Calculated properties

## ordered Sn0.25Si0.25Ge0.5 (space group P3m1), -1.6% biaxial strain parallel to (0001)
GFN1-xTB (tight binding) results
mean atomic volume: 25.0 Å³/atom

## WTaS3Se (space group P3m1)
PBE+D3(BJ) results
mean atomic volume: 18.7 Å³/atom

## Ga3P2N (space group Cc), +1% [100] uniaxial strain
PBEsol results
mean atomic volume: 16.8 Å³/atom

## ordered Al0.125In0.125Ga0.75As (space group I-42m), +0.5% [100] uniaxial strain
PET-OMat-S (machine-learned potential) results
mean atomic volume: 24.5 Å³/atom